{"compound": "vacuum-separated ZrO₂ (100) slab containing 6 cation layers and constructed from the monoclinic structure (space group P21/c)", "system": "1 H₂O adsorbed on each surface per 28 Å² cell", "method": "r2SCAN+rVV10", "remark": "not checked against measurements", "interlayer separation Δz between cation planes 1 and 2 (plane 1 at the surface, two-face average) [Å]": 2.269, "interlayer separation Δz between cation planes 2 and 3 (plane 1 at the surface, two-face average) [Å]": 2.806, "interlayer separation Δz between cation planes 3 and 4 (plane 1 at the surface, two-face average) [Å]": 2.262}
{"compound": "isolated slab with 2 metal-atom layers built from bulk non-polar Pbcn HfO₂ in the (100) orientation", "system": "indexed with a = 4.9 Å, b = 5.7 Å, c = 5.2 Å, no adsorbates", "method": "r2SCAN+rVV10", "remark": "not checked against measurements; the film left that phase as it relaxed, and what it became depends on the search", "interlayer separation Δz between cation planes 1 and 2 (plane 1 at the surface, two-face average) [Å]": 2.670}
{"compound": "Pca2_1 Hf₀.₅Zr₀.₅O₂ (001) slab in vacuum (6 cation layers)", "system": "c is the polar axis, cation planes alternate between Hf and Zr, top and bottom surfaces each have 2 O replaced by 2 × 2 F per cell (26 Å²), face names follow the as-cut polarization", "method": "r2SCAN+rVV10", "remark": "not checked against measurements; the film left that phase as it relaxed, and what it became depends on the search", "distance between cation planes 1 and 2, counting from the positively polarised side [Å]": 2.818, "distance between cation planes 2 and 3, counting from the positively polarised side [Å]": 2.325, "distance between cation planes 3 and 4, counting from the positively polarised side [Å]": 2.825, "distance between cation planes 4 and 5, counting from the positively polarised side [Å]": 2.325, "distance between cation planes 5 and 6, counting from the positively polarised side [Å]": 2.818}
{"compound": "a free-standing (100) film of 6 cation layers cut from brookite (Pbca) TiO2", "system": "indexed on a 9.2 × 5.4 × 5.1 Å cell, with 1 HF taken up on each face per 28 Å² cell", "method": "r2SCAN+rVV10", "remark": "not checked against measurements", "interlayer separation Δz between cation planes 1 and 2 (plane 1 at the surface, two-face average) [Å]": 2.339, "interlayer separation Δz between cation planes 2 and 3 (plane 1 at the surface, two-face average) [Å]": 2.216, "interlayer separation Δz between cation planes 3 and 4 (plane 1 at the surface, two-face average) [Å]": 2.348}